Computed values

CsZnScS3 (Cmcm) by r2SCAN+rVV10 → net moment 0.0 μB per atom